La2Ge2Se (R-3m), at 8 GPa by r2SCAN meta-GGA => volume 24 Å³ per atom
monoclinic VBiO4 (C2/c) by SevenNet-l3i5 (machine-learned potential) (remark: without LO-TO splitting) => highest zone-center phonon 776 cm⁻¹; vs measured: highest zone-centre phonon 820 cm⁻¹ (powder, symmetric V-O stretching, Raman-active modes only, Raman spectroscopy)